DFT-r2SCAN gives F6 Li1 Na1 Ti1 in P312 (remark: doubtful: it includes the strain energy of another functional's geometry) an energy of mixing from Li2TiF6 and Na2TiF6 in the P-31m structure of 16.62 meV/atom.